r²SCAN run on BaMgAg [No. 62] finished: unscreened free-carrier plasma energy ħω_p = 3.15 eV, minimum unscreened plasma energy over polarizations = 2.43 eV, first (lowest) plasmon energy = 8.25 eV, quasi-static Q_LSPR (−ε_1/ε_2) at 633 nm = 0.76, solar absorptance α_s (opaque) = 35 %, visible light transmittance of a 10 nm film = 40 %
r²SCAN run on Y5Sc4 [P63/mcm] finished: unscreened free-carrier plasma energy ħω_p = 1.42 eV, minimum unscreened plasma energy over polarizations = 1.09 eV, first (lowest) plasmon energy = 12.44 eV, solar absorptance α_s (opaque) = 44 %, visible light transmittance of a 10 nm film = 24 %, hyperbolic bandwidth = 0.00 eV
r²SCAN run on Cu₂Se₃S [No. 6] finished: unscreened free-carrier plasma energy ħω_p = 4.62 eV, minimum unscreened plasma energy over polarizations = 4.09 eV, first (lowest) plasmon energy = 19.34 eV, solar absorptance α_s (opaque) = 52 %, visible light transmittance of a 10 nm film = 58 %, hyperbolic bandwidth = 0.00 eV
r²SCAN run on Zr₃Ni₂In₃ [No. 189] finished: unscreened free-carrier plasma energy ħω_p = 2.89 eV, minimum unscreened plasma energy over polarizations = 2.21 eV, first (lowest) plasmon energy = 14.36 eV, solar absorptance α_s (opaque) = 44 %, visible light transmittance of a 10 nm film = 20 %, hyperbolic bandwidth = 0.00 eV
r²SCAN run on Sr₂Rh₂Ga [No. 15] finished: unscreened free-carrier plasma energy ħω_p = 2.95 eV, minimum unscreened plasma energy over polarizations = 2.70 eV, first (lowest) plasmon energy = 10.18 eV, solar absorptance α_s (opaque) = 48 %, visible light transmittance of a 10 nm film = 27 %, hyperbolic bandwidth = 0.00 eV
r²SCAN run on Mg₂CuAg [No. 123] finished: unscreened free-carrier plasma energy ħω_p = 8.35 eV, minimum unscreened plasma energy over polarizations = 8.23 eV, first (lowest) plasmon energy = 9.52 eV, quasi-static Q_LSPR (−ε_1/ε_2) at 633 nm = 0.62, solar absorptance α_s (opaque) = 18 %, visible light transmittance of a 10 nm film = 20 %
r²SCAN run on Ir₄InSn₆ [No. 121] finished: unscreened free-carrier plasma energy ħω_p = 3.05 eV, minimum unscreened plasma energy over polarizations = 1.82 eV, first (lowest) plasmon energy = 16.20 eV, solar absorptance α_s (opaque) = 53 %, visible light transmittance of a 10 nm film = 29 %, hyperbolic bandwidth = 0.00 eV
r²SCAN run on YMg₂Pd₉ [No. 123] finished: unscreened free-carrier plasma energy ħω_p = 4.47 eV, minimum unscreened plasma energy over polarizations = 4.16 eV, solar absorptance α_s (opaque) = 40 %, visible light transmittance of a 10 nm film = 22 %, hyperbolic bandwidth = 0.00 eV, average imaginary part of the interband relative permittivity (800–2500 nm) = 27
r²SCAN run on Ca3Ni2In7 [Cmmm] finished: unscreened free-carrier plasma energy ħω_p = 3.95 eV, minimum unscreened plasma energy over polarizations = 3.14 eV, first (lowest) plasmon energy = 11.43 eV, quasi-static Q_LSPR (−ε_1/ε_2) at 633 nm = 0.91, solar absorptance α_s (opaque) = 32 %, visible light transmittance of a 10 nm film = 29 %
r²SCAN run on Ti₄Rh₃Zn [No. 123] finished: unscreened free-carrier plasma energy ħω_p = 3.77 eV, minimum unscreened plasma energy over polarizations = 3.44 eV, first (lowest) plasmon energy = 12.09 eV, solar absorptance α_s (opaque) = 42 %, visible light transmittance of a 10 nm film = 23 %, hyperbolic bandwidth = 0.00 eV
r²SCAN run on V₃GaN [No. 221] finished: unscreened free-carrier plasma energy ħω_p = 2.34 eV, first (lowest) plasmon energy = 15.39 eV, solar absorptance α_s (opaque) = 46 %, visible light transmittance of a 10 nm film = 22 %, average imaginary part of the interband relative permittivity (800–2500 nm) = 34
r²SCAN run on Ba₂AgZn₄Al₃ [No. 115] finished: unscreened free-carrier plasma energy ħω_p = 4.22 eV, minimum unscreened plasma energy over polarizations = 3.42 eV, first (lowest) plasmon energy = 10.84 eV, quasi-static Q_LSPR (−ε_1/ε_2) at 633 nm = 0.27, solar absorptance α_s (opaque) = 37 %, visible light transmittance of a 10 nm film = 27 %